When the (2 1 1) face of cubic InPt (Pm-3m) is calculated with r2SCAN, the work function is 4.5 eV.

We ran r2SCAN on the (2 -1 0) face of triclinic La2Ru2Tm3 (P-1) and found that its work function is 2.9 eV.

When the (201) surface of NaThPd6 (P4/mmm) is calculated with r2SCAN, the work function is 3.8 eV.

We ran r2SCAN on the (2 1 1) face of cubic In2Pt (Fm-3m) and found that its work function is 4.2 eV.

We ran r2SCAN on the (3 1 1) face of cubic CoGaSc2 (Fm-3m) and found that its work function is 3.6 eV.

When the (121) surface of LaPd3Si (Imma) is calculated with r2SCAN, the work function is 3.8 eV.

When the (1 1 0) face of tetragonal H4Li4Rh (I4/m) is calculated with PBEsol, the work function is 1.7 eV.

When the (10-10) face of hexagonal CGa3Ta2Zr3 (P6_3/mcm) is calculated with r2SCAN, the work function is 5.0 eV.

We ran r2SCAN on the (001) surface of Hf10CuC8S4 (P2/m) and found that its work function is 4.7 eV.

When the (001) surface of WPt3 (C2/m) is calculated with r2SCAN, the work function is 5.1 eV.

We ran r2SCAN on the (11-22) face of hexagonal NTi3 (P6_322) and found that its work function is 3.3 eV.

When the (10-1) surface of Lu2Hf3 (P21/m) is calculated with r2SCAN, the work function is 2.8 eV.

When the (0 4 1) face of orthorhombic Ga2GePd4Rh (Pbam) is calculated with r²SCAN+rVV10, the work function is 5.0 eV.

When the (5 1 -1) face of η2-AlCu (C2/m) is calculated with RPBE, the work function is 4.5 eV.

We ran r2SCAN on the (1 0 0) face of cubic CaPd3Se4 (Pm-3n) and found that its work function is 4.3 eV.

When the (02-21) surface of Cs6Pt5 (R-3) is calculated with r2SCAN, the work function is 1.5 eV.